Relaxed structures from a DFT study of these cases:
- bulk wurtzite Ga0.67Sc0.33N; ordered alloy with zigzag chains of the rarer cation, stress-free
- bulk hcp Hf; stress-free
- a shorted capacitor of wurtzite Ga0.67Sc0.33N (0001) between Hf(0001) electrodes; 8 cation planes thick, ordered alloy with zigzag chains of the rarer cation, hcp Hf strained to fit the film, single domain

They can include metastable forms, forms that only their symmetry keeps from distorting, and reference structures, such as a clean host or a free molecule. Many lattices were held, and may come from another functional. Learned potentials proposed many of the starting structures, and made any amorphous part.

A periodic stack of film and electrode (16 Ga, 12 Hf, 24 N and 8 Sc atoms), relaxed in r2SCAN+rVV10 with its third lattice vector free:
60
Lattice="5.7246 0 0 -2.8623 4.9581 0 0.8439 2.8837 30.3256" pbc="T T T"
Sc 0.634 1.129 0.308
N 0.148 3.078 1.684
N 2.912 1.689 1.757
N 2.904 4.979 2.137
Ga 1.981 3.275 2.41
Ga 4.739 1.663 2.514
Sc -0.765 4.83 2.525
N 4.693 1.791 4.422
N 1.843 3.181 4.37
N -0.818 4.945 4.63
Sc 2.82 4.954 4.942
Ga 2.877 1.708 5.096
Ga 0.051 3.249 5.107
N 2.956 1.775 7.022
N 0.103 3.172 7.027
N 2.764 4.952 7.078
Sc -0.895 4.952 7.514
Ga 4.784 1.667 7.673
Ga 1.925 3.279 7.682
N 4.719 1.748 9.621
N 1.858 3.203 9.627
N -0.838 4.954 9.609
Ga 2.866 1.645 10.236
Ga 0.002 3.306 10.236
Sc 2.871 4.955 10.167
N 2.908 1.68 12.196
N 0.045 3.26 12.196
N 2.849 4.949 12.264
Ga 4.788 1.66 12.763
Ga 1.925 3.279 12.763
Sc -0.923 4.949 12.996
N 4.734 1.697 14.691
N 1.87 3.237 14.691
N -0.952 4.947 15.248
Ga 2.948 1.83 15.505
Ga 0.085 3.103 15.508
Sc 2.573 4.945 15.63
Sc -0.78 4.952 17.444
Ga 3.517 2.37 17.902
Ga 0.663 2.583 17.905
Hf 2.029 4.941 19.627
Hf 4.846 3.318 20.209
Hf -0.88 6.576 20.215
N 2.849 3.408 20.882
N 0.245 4.949 20.896
N 2.838 6.482 20.873
Hf 2.947 3.303 22.933
Hf 0.102 4.932 22.938
Hf 2.943 6.552 22.919
Hf 4.799 3.277 25.51
Hf 2.056 5.016 25.497
Hf -0.835 6.542 25.515
N 3.904 4.936 26.721
N 1.059 6.577 26.709
Hf 2.934 3.271 27.933
Hf 0.119 4.889 27.917
Hf 2.963 6.604 28.011
N 1.043 3.247 28.852
Ga 4.166 4.59 30.101
Ga 0.585 6.601 30.11
